| crystal | space group | method | electronic permittivity | refractive index | birefringence | reflectance below the gap | electronic polarisability [Å³ per formula unit] |
|---|---|---|---|---|---|---|---|
| Zn3BeSe4 | I-42m | HSE06 | 5.91 | 2.43 | 0.010 | 0.174 | 25.1 |